According to RPBE//r²SCAN+rVV10, the reaction N(surface) + 3/2 F2(g) → 3 F(surface) + 1/2 N2(g) on initially pristine (10$\bar{1}$0) surface of β-Si$_3$N$_4$ in which 6.0 nitrogen atoms per nm² have each been exchanged for 3 F (1.32 nm² cell) (remark: not checked against measurements; a rebuilt layer, which a real surface needn't reach) has an average ΔE of reaction over the coverage range from zero to the present coverage of -11.98 eV.
According to CCSD(T)//ωB97X-D3(BJ), the ionizing collision of an electron with a free TaCl$_2$Br$_2$ molecule producing TaClBr$_2$ + Cl⁺ + 2e (remark: not checked against measurements; a ground state's spin is unsure) has a minimum energy thermochemically required for the reaction at 0 K of 17.31 eV.